Computed values

r2SCAN ΔSCF gives an In atom (neighbours O at 2.00, 2.02, 2.10 and 2.14 Å; nearest metal In at 3.19 Å) in amorphous ternary oxide containing indium and gallium in a mole ratio of 1 to 1 (quenched structure 4, no defects) (remark: not checked against measurements; a learned potential made the glass) a core-level In 3d binding-energy shift (relative to its element's mean in the defect-free film) of -0.44 eV.